Simulation summary

CdZn5S3Se3 [P3m1]; Stillinger-Weber (force field) (remark: without LO-TO splitting); highest-frequency Γ mode without LO–TO splitting 439 cm^-1